Calculated properties

Compound & Symmetry & Theory & Result \\
\hline
AgAl2Te3I & Cm & r2SCAN+rVV10 shifted to the HSE06 gap & refractive index at long wavelengths 2.52; electronic permittivity 6.33; refractive index at 589 nm 2.74; birefringence at long wavelengths 0.027; birefringence at 589 nm 0.047; onset of direct absorption at 1 per μm 2.46 eV \\
Pb₂CdSnCl₈ & P2/m & r2SCAN+rVV10 shifted to the HSE06 gap & refractive index at long wavelengths 2.03; electronic permittivity 4.13; refractive index at 589 nm 2.11; birefringence at long wavelengths 0.041; birefringence at 589 nm 0.037; Abbe number 18 \\
GaAl₃N₄ & P-43m & r2SCAN shifted to the HSE06 gap & refractive index at long wavelengths 2.07; electronic permittivity 4.30; refractive index at 589 nm 2.12; Abbe number 36; onset of direct absorption at 1 per μm 4.67 eV; calculated onset above band gap 0.04 eV \\
C₂H₃CuN₄S & P2₁/c & r2SCAN+rVV10 shifted to the HSE06 gap & refractive index at long wavelengths 1.95; electronic permittivity 3.81; refractive index at 589 nm 2.02; birefringence at long wavelengths 0.246; birefringence at 589 nm 0.278; Abbe number 19 \\
K2NaCeCl6 & P21/c & r2SCAN+U shifted to the HSE06 gap & refractive index at long wavelengths 1.56; electronic permittivity 2.44; refractive index at 589 nm 1.57; birefringence at long wavelengths 0.004; birefringence at 589 nm 0.004; Abbe number 62 \\
C₄H₁₀Cl₂N₂NiO₂ & P2₁/c & r2SCAN+rVV10 shifted to the HSE06 gap & refractive index at long wavelengths 1.59; electronic permittivity 2.53; refractive index at 589 nm 1.60; birefringence at long wavelengths 0.118; birefringence at 589 nm 0.124; Abbe number 56 \\
Sr₂PdUO₆ & C2/m & r2SCAN shifted to the HSE06 gap & refractive index at long wavelengths 2.13; electronic permittivity 4.53; refractive index at 589 nm 2.21; birefringence at long wavelengths 0.129; birefringence at 589 nm 0.170; Abbe number 16 \\
NaAgPbCl4 & Imma & r2SCAN shifted to the HSE06 gap + SOC & refractive index at long wavelengths 1.90; electronic permittivity 3.61; refractive index at 589 nm 1.96; birefringence at long wavelengths 0.041; birefringence at 589 nm 0.042; Abbe number 20 \\